Simulation summary

* silver chloride (No. 160), (11-20) face, 4.2 Å slab: hybrid DFT (HSE06) computed band-gap energy 3.40 eV; vs experimental value: bulk AgCl (face-centred cubic, Fm-3m): band gap = 3.3 eV
* LaPtGe3 (P2/m): hybrid DFT (HSE06) computed band-gap energy 0.00 eV
* Zr3CoAl3Sn2 (No. 189), (10-10) face, 18.1 Å slab: PBEsol+DMFT computed band-gap energy 0.00 eV
* MgY3N, film, in (10-10) orientation,, parent-cubic {211} orientation, with a thickness of about 8 Å: DFT-PBEsol computed band-gap energy 0.00 eV
* KNaCdSnS4 (No. 82), (100) face, 13.9 Å slab: hybrid DFT (HSE06) computed band-gap energy 2.94 eV
* HfZrVS6 (P312), sheet, 2 layers: r2SCAN+D3(BJ) computed band-gap energy 0.00 eV
* ordered LiBa0.5Ca0.5P (No. 164), (11-20) face, 8.8 Å slab: hybrid DFT (HSE06) computed band-gap energy 1.69 eV
* HfSe5 (No. 63): rVV10 computed band-gap energy 0.00 eV